formula	case	theory	Wiberg bond index (WBI) for the Ge-F bond to the departing group	IAO net charge q(Ge) of the central atom [e]	IAO partial charge of the leaving fluorine atom [e]
second transition state in the aqueous cleavage of the Ge-F bond of Ge(OH)3-F by HF	3 further explicit waters, etchant at 1 mol/L, associative path; at this point: Ge-F breaks and H transfer	ωB97M-V/SMD//B3LYP-D4	0.11	1.83	-0.61